DFT results

r2SCAN run on B2 WMo, tantalum atom occupying a tungsten lattice site (Ta_W), 1 in 16 finished: unit cell dimension a = 3.163 Å, average bond length at the dopant site (8 nearest neighbors) = 2.758 Å, atomic volume change ΔΩ/Ω0 = 0.366 %
r2SCAN run on Ta4InC2P (P-6m2), hafnium atom occupying a tantalum lattice site (Hf_Ta) (site 1 of 2), 1 in 16 finished: ΔE_sub = -0.93 eV
HISS run on VAu (P21/m), (100) surface, 8.2 Å film finished: near-Fermi-level density of states (DOS, window half-width ≈ 0.2 eV) = 0.431 states/eV per atom
MACE-MPA-0 (machine-learned potential) run on SnS (P4/nmm), (100) surface, 10.4 Å film finished: surface formation energy = 0.24 J m-2
B3PW91 run on TlCdF2Cl (P4mm) finished: computed largest gap near EF = 3.975 eV, computed E_gap (HOMO-LUMO) = 3.975 eV
HISS run on MgSc2Zn (P4/mmm), (110) surface, 4.7 Å film finished: near-Fermi-level density of states (DOS, window half-width ≈ 0.2 eV) = 0.519 states/eV per atom
PET-OMat-S (machine-learned potential) run on InGaSe2 (P-1) finished: mean atomic volume = 29.3 Å^3/atom
PET-OMat-S (machine-learned potential) run on RbK3Na2As2 (P3m1), neutral sodium vacancy (V_Na) (site 1 of 2), 32-atom cell, from the pure elements finished: E_f = 1.00 eV
PBEsol run on AuAg4Al (Cmmm), (010) surface, 18.8 Å film finished: near-Fermi-level density of states (DOS, window half-width ≈ 0.2 eV) = 0.318 states/eV per atom
PBEsol run on Sc2SbBi (Pbcm), germanium atom occupying a bismuth lattice site (Ge_Bi), 1 in 8 finished: ΔE_sub = 0.45 eV
HISS run on Rh6CoPt2, (100) film, about 11 Å thick (on the ordered crystal's own axes) finished: magnetic moment per atom = 0.94 μB per atom
PBEsol run on VMoFe2 (P4/mmm), (110) surface, 3.9 Å film (remark: doubtful) finished: ⟨dNN⟩ = 2.362 Å, geometric slab thickness excluding atomic radii = 2.553 Å, minimum distance between any two atoms = 2.327 Å
HSE06+D3 run on SnPtO4 (C2/m), isolated sheet, 3 layers finished: electron affinity = 4.79 eV
PET-OMat-S (machine-learned potential) run on Ir2CoAl4 (R-3m), neutral aluminum vacancy (V_Al) (11-fold site), 28-atom cell, from the pure elements finished: E_f = 3.46 eV
PBEsol+DMFT run on Y2Co5Ni5 (Pmmm), Pt substituting for Ni (next to 4 Co and 4 Ni), 1 in 10 finished: largest long-lived d-shell local moment in the paramagnetic state = 0.870 μ_B, maximum instantaneous local moment of a d shell = 1.627 μ_B
vdW-DF2 run on Ti7Co6 (R-3m) (remark: doubtful: it includes the strain energy of another functional's geometry) finished: formation energy per atom = -0.30 eV/atom